## Al₂SeS [No. 160]
PBE+D3(BJ) results
mean atomic volume: 22.9 Å³/atom